Computed values

## Cd2SSe (Pm)
HSE03 results
calculated max. energy gap near E_F: 1.474 eV
calculated gap between the highest occupied and lowest unoccupied levels: 1.474 eV